When ScRhGaAl4 in P4/mmm is calculated with r²SCAN, the Drude plasma energy ħΩ_p is 4.91 eV, the Fermi velocity vF (rms) is 7.43 ×10⁵ m/s, the resistivity–mean free path product (ρλ) is 15.6 ×10⁻¹⁶ Ω m², the lowest plasma frequency ωp is 4.16 eV, the maximum plasma energy ħω_p is 5.25 eV and the resistivity–mean free path product along the best axis is 13.7 ×10⁻¹⁶ Ω m².

We ran r2SCAN+rVV10 shifted to the HSE06 gap on Cs4InAsCl12 in P4/mmm and found that its calculated absorption edge offset above Eg is 0.26 eV, its direct absorption onset at α = 10 μm⁻¹ is 2.24 eV, its 589 nm absorption coefficient due to k-conserving transitions is 5.8 per μm and its ideal PCE at 0.5 μm absorber thickness (direct transitions only) is 20.6 %.

We ran r²SCAN on V2CrNiIr2Al2 in P-4m2 and found that its Im ε_inter at ħω = 0.5 eV is 60, its Im ε_inter at ħω = 0.75 eV is 35, its Im ε_inter at ħω = 1 eV is 23, its Im ε_inter at ħω = 1.25 eV is 20, its Im ε_inter at ħω = 1.5 eV is 18 and its Im ε_inter at ħω = 2 eV is 22.

When AgBi3O4Cl2 in Amm2 is calculated with HSE, the calculated energy band gap is 3.11 eV.

When CsLiFe2Br8 in C2/m is calculated with HSE, the calculated energy band gap is 2.86 eV.

As measured, Mn3ZnC (Pm-3m) has an ordered moment of 1.6 μB (cubic, for Mn, ferromagnetic cubic phase, between 233 K and 380 K). When Mn3ZnC in Pm-3m is calculated with r²SCAN, the magnetic moment on the manganese atom is 3.05 Bohr magnetons, the magnetic moment on the zinc atom is -0.19 Bohr magnetons and the magnetic moment on the carbon atom is -0.24 Bohr magnetons.

We ran r2SCAN+U shifted to the HSE06 gap on Ra2UZrO6 in Fm-3m and found that its static refractive index n(0) is 2.09, its ε∞ is 4.37, its refractive index at a wavelength of 589 nm is 2.19, its direct absorption onset at α = 1 μm⁻¹ is 2.33 eV, its calculated absorption edge offset above Eg is 0.01 eV and its direct absorption onset at α = 10 μm⁻¹ is 5.49 eV.

We ran r²SCAN on KTlTeO3 in P-3 and found that its ⟨V_Bader⟩(K) is 19.1 Å³, its ⟨V_Bader⟩(Tl) is 29.8 Å³, its ⟨V_Bader⟩(Te) is 22.7 Å³ and its ⟨V_Bader⟩(O) is 17.6 Å³.